r2SCAN gives Ru substituting for Cu at the Σ5 (210)[001] symmetric tilt grain boundary in fcc Cu (one Ru atom per 0.14 nm² of boundary, pulled along its normal at 0 K with the lateral lattice held, 30-site bicrystal 3.6 Å across at its narrowest with boundaries 12 Å apart, strain counted from the clean bicrystal's length) a distance between the Cu–Cu neighbours stretched most by the load at the highest stress of 3.26 Å, a largest pore radius at the highest stress, measured to nuclear positions of 2.3 Å and a largest in-plane relative displacement of adjacent atoms at the maximum stress of 0.2 Å.